First-principles data

Task: estimate the PBEsol, Reuss's bound at 300 K result for Fe9BeAl17 intermetallic (#107).
Answer: PBEsol Reuss bulk modulus K_R at 300 K 147.9 GPa